Computed values

KAuBr₃, (100) slab, thickness ≈ 11 Å, indices referred to the ordered cell, Cl substituted for the outermost Br; optB88-vdW; electron affinity 5.13 eV
CaAg₂SiSe₄ (I222); HSE; calculated smallest direct gap 1.625 eV